According to PBEsol, the (010) facet of YC (space group C2/m, no. 12) (film thickness 5.2 Å) has a DOS within ~0.2 eV of E_F of 0.701 states/eV per atom.
At the r²SCAN level, the (101) surface of Ru4RhAl5 (space group P4/mmm) (8.7 Å film) shows a DOS within ~0.2 eV of E_F of 0.646 states/eV per atom.
According to PBEsol, the (100) facet of Co3PtPd2 (space group C2/m, no. 12) (film thickness 16.4 Å) has a DOS within ~0.2 eV of E_F of 1.120 states/eV per atom, a spin polarization near E_F of -68.73 % and a largest on-site spin moment of 1.992 Bohr magnetons.
At the TM level, TbIr2Ge2 (space group P4/nmm, no. 129) shows a DOS within ~0.2 eV of E_F of 0.809 states/eV per atom, a spin polarization near E_F of -37.70 % and a largest on-site spin moment of 5.739 Bohr magnetons.
At the HSE06 level, the (10-10) facet of Hf2Ni4ZnIn (space group P-3m1, no. 164) (film thickness 7.2 Å) shows a DOS within ~0.2 eV of E_F of 0.352 states/eV per atom.
At the r²SCAN level, the (010) surface of La2PdZn (space group P21/m) (9.2 Å film) shows a DOS within ~0.2 eV of E_F of 0.771 states/eV per atom.
At the PBEsol level, the (100) facet of Zr2ZnAl (space group I4/mmm, no. 139) (film thickness 4.3 Å) shows a DOS within ~0.2 eV of E_F of 1.727 states/eV per atom.
According to r²SCAN, a slab model of the (010) surface of AgAuCuSn (~9 Å thick, indexed on the ordered crystal's axes, outermost Ag replaced by In) has a DOS within ~0.2 eV of E_F of 0.342 states/eV per atom.
At the SCAN+rVV10 level, the (10-11) facet of Au2Ag3 (space group R-3m, no. 166) (film thickness 9.9 Å) shows a DOS within ~0.2 eV of E_F of 0.301 states/eV per atom.
According to r2SCAN+rVV10, the (100) surface of Ni4Cu3Zn (space group I4/mmm) (4.0 Å film) (remark: doubtful) has a DOS within ~0.2 eV of E_F of 0.819 states/eV per atom.
According to optB88-vdW, the (110) facet of Sr2Ca2Mg (space group I4/mmm, no. 139) (film thickness 11.7 Å) has a DOS within ~0.2 eV of E_F of 1.055 states/eV per atom.
At the HSE06 level, the (110) facet of TaNb2Mn3 (space group P4/mmm, no. 123) (film thickness 8.6 Å) shows a DOS within ~0.2 eV of E_F of 0.349 states/eV per atom, a spin polarization near E_F of -29.59 % and a largest on-site spin moment of 3.684 Bohr magnetons.